{"formula": "RuGa2", "sg": "Fddd", "xc": "MS2", "V/N [A^3/atom]": 13.9}